Simulation summary

PBEsol on HSE06 bands+SOC run on orthorhombic In1 N3 Sc1 Y1 (Imm2), -1% biaxial strain in the (001) plane finished: one-third of the trace of the electron mobility tensor at 300 K = 245.2 cm2/V·s, electron mobility (strain-plane average, 300 K) = 172.6 cm2/V·s, electron mobility perpendicular to the strained plane at 300 K = 390.3 cm2/V·s
PBEsol on HSE06 bands+SOC run on rock-salt magnesium selenide (Fm-3m), +2.4% uniaxial strain along [001] finished: one-third of the trace of the electron mobility tensor at 300 K = 126.8 cm2/V·s, electron mobility μ_e in the loading direction at T = 300 K = 130.9 cm2/V·s, mean transverse electron mobility (⊥ to the loading axis, 300 K) = 124.8 cm2/V·s, μ_p at 300 K (isotropic average) = 30.55 cm2/V·s, hole mobility along the stress direction at 300 K = 41.15 cm2/V·s, average hole mobility perpendicular to the stress at 300 K = 25.26 cm2/V·s
PBEsol on HSE06 bands+SOC run on orthorhombic Mg1 O3 Zn2 (Immm) finished: one-third of the trace of the electron mobility tensor at 300 K = 295.1 cm2/V·s
PBEsol on HSE06 bands+SOC run on orthorhombic B4 P3 Sb1 (Amm2), +1.5% uniaxial strain along [100] (remark: doubtful) finished: one-third of the trace of the electron mobility tensor at 300 K = 1199 cm2/V·s, electron mobility μ_e in the loading direction at T = 300 K = 1905 cm2/V·s, mean transverse electron mobility (⊥ to the loading axis, 300 K) = 846.8 cm2/V·s, μ_p at 300 K (isotropic average) = 2209 cm2/V·s, hole mobility along the stress direction at 300 K = 3954 cm2/V·s, average hole mobility perpendicular to the stress at 300 K = 1337 cm2/V·s
PBEsol on HSE06 bands+SOC run on r-BN (R3m) finished: one-third of the trace of the electron mobility tensor at 300 K = 257.8 cm2/V·s, basal-plane electron mobility at 300 K = 304.1 cm2/V·s, electron mobility along the c axis at 300 K = 165.3 cm2/V·s, μ_p at 300 K (isotropic average) = 144.7 cm2/V·s, μ_h (⊥ c, 300 K) = 203.4 cm2/V·s, 300 K hole mobility along the crystallographic c axis = 27.41 cm2/V·s; vs observed: BN (cubic, F-43m): electron mobility = 200 cm²/(V s) (300 K), hole mobility = 500 cm²/(V s) (300 K)
PBEsol on HSE06 bands+SOC run on tetragonal Be1 Hg1 S2 (P-4m2), -0.75% uniaxial strain along [001] finished: one-third of the trace of the electron mobility tensor at 300 K = 204.5 cm2/V·s, electron mobility μ_e in the loading direction at T = 300 K = 223.7 cm2/V·s, mean transverse electron mobility (⊥ to the loading axis, 300 K) = 194.8 cm2/V·s, μ_p at 300 K (isotropic average) = 31.54 cm2/V·s, hole mobility along the stress direction at 300 K = 39.26 cm2/V·s, average hole mobility perpendicular to the stress at 300 K = 27.68 cm2/V·s
PBEsol on HSE06 bands+SOC run on rhombohedral C2 Si1 Ti1 (R3m), at 1.5 GPa (remark: doubtful) finished: one-third of the trace of the electron mobility tensor at 300 K = 79.37 cm2/V·s, basal-plane electron mobility at 300 K = 84.29 cm2/V·s, electron mobility along the c axis at 300 K = 69.52 cm2/V·s
PBEsol on HSE06 bands+SOC run on tetragonal Be1 O2 Zn1 (I-42d), +0.5% biaxial strain in the (100) plane finished: one-third of the trace of the electron mobility tensor at 300 K = 181.9 cm2/V·s, electron mobility (strain-plane average, 300 K) = 176.1 cm2/V·s, electron mobility perpendicular to the strained plane at 300 K = 193.6 cm2/V·s
PBEsol on HSE06 bands+SOC run on KLiBe2Sb2 (P-3m1) finished: one-third of the trace of the electron mobility tensor at 300 K = 51.46 cm2/V·s, basal-plane electron mobility at 300 K = 71.15 cm2/V·s, electron mobility along the c axis at 300 K = 12.08 cm2/V·s, μ_p at 300 K (isotropic average) = 134.3 cm2/V·s, μ_h (⊥ c, 300 K) = 195.2 cm2/V·s, 300 K hole mobility along the crystallographic c axis = 12.51 cm2/V·s
PBEsol on HSE06 bands+SOC run on CuPt-ordered InAlP2 (R3m), at 4 GPa finished: one-third of the trace of the electron mobility tensor at 300 K = 342.0 cm2/V·s, basal-plane electron mobility at 300 K = 316.7 cm2/V·s, electron mobility along the c axis at 300 K = 392.5 cm2/V·s, μ_p at 300 K (isotropic average) = 199.8 cm2/V·s, μ_h (⊥ c, 300 K) = 264.3 cm2/V·s; vs observed: Al0.5In0.5P (alloy, F-43m): electron mobility = 400 cm²/(V s) (1e+17 carriers per cm³, 300 K, n-type, Se-doped)
PBEsol on HSE06 bands+SOC run on cubic ordered In₀.₂₅Ga₀.₇₅N (P-43m) finished: one-third of the trace of the electron mobility tensor at 300 K = 2260 cm2/V·s, electron mobility μ_e in the loading direction at T = 300 K = 2260 cm2/V·s, mean transverse electron mobility (⊥ to the loading axis, 300 K) = 2260 cm2/V·s, μ_p at 300 K (isotropic average) = 55.73 cm2/V·s, hole mobility along the stress direction at 300 K = 55.73 cm2/V·s, average hole mobility perpendicular to the stress at 300 K = 55.73 cm2/V·s
PBEsol on HSE06 bands+SOC run on orthorhombic Al1 As1 In1 Sb1 (Pmm2), -2.4% biaxial strain in the (100) plane finished: one-third of the trace of the electron mobility tensor at 300 K = 1956 cm2/V·s, electron mobility (strain-plane average, 300 K) = 1927 cm2/V·s, electron mobility perpendicular to the strained plane at 300 K = 2015 cm2/V·s, μ_p at 300 K (isotropic average) = 811.2 cm2/V·s, in-plane averaged hole mobility μ_h (strained plane, T = 300 K) = 947.9 cm2/V·s, μ_h,⊥ (⊥ to strained plane, T = 300 K) = 537.8 cm2/V·s
PBEsol on HSE06 bands+SOC run on trigonal As1 Ba1 H1 Mg1 (P3m1) finished: one-third of the trace of the electron mobility tensor at 300 K = 82.20 cm2/V·s, basal-plane electron mobility at 300 K = 95.81 cm2/V·s, electron mobility along the c axis at 300 K = 54.98 cm2/V·s, μ_p at 300 K (isotropic average) = 49.63 cm2/V·s, μ_h (⊥ c, 300 K) = 60.37 cm2/V·s, 300 K hole mobility along the crystallographic c axis = 28.16 cm2/V·s
PBEsol on HSE06 bands+SOC run on monoclinic ordered Ga₀.₂₅Al₀.₇₅N (Pm) finished: one-third of the trace of the electron mobility tensor at 300 K = 849.9 cm2/V·s; vs observed: Ga0.25Al0.75N (alloy, P63mc): electron mobility = 26 cm²/(V s) (film, 5.6e+18 carriers per cm³, n-type, Si-doped)
PBEsol on HSE06 bands+SOC run on rhombohedral Hg1 Li4 N2 (R-3m) finished: one-third of the trace of the electron mobility tensor at 300 K = 198.3 cm2/V·s, basal-plane electron mobility at 300 K = 243.2 cm2/V·s, electron mobility along the c axis at 300 K = 108.4 cm2/V·s, μ_p at 300 K (isotropic average) = 40.95 cm2/V·s, μ_h (⊥ c, 300 K) = 39.08 cm2/V·s, 300 K hole mobility along the crystallographic c axis = 44.67 cm2/V·s
PBEsol on HSE06 bands+SOC run on AuInS2 (R-3m), -1% uniaxial strain along [0001] finished: one-third of the trace of the electron mobility tensor at 300 K = 277.8 cm2/V·s, electron mobility μ_e in the loading direction at T = 300 K = 412.3 cm2/V·s, mean transverse electron mobility (⊥ to the loading axis, 300 K) = 210.5 cm2/V·s, μ_p at 300 K (isotropic average) = 31.19 cm2/V·s, hole mobility along the stress direction at 300 K = 50.73 cm2/V·s, average hole mobility perpendicular to the stress at 300 K = 21.42 cm2/V·s